When double perovskite LiSm2OsO6 is calculated with Boltzmann equation in the hybrid HSE06, the coherence fraction κC/κL at 300 K (HSE06, BTE) is 11.49 % and the average phonon linewidth-to-frequency ratio at 300 K from the Boltzmann transport equation with HSE06 is 3.65 %.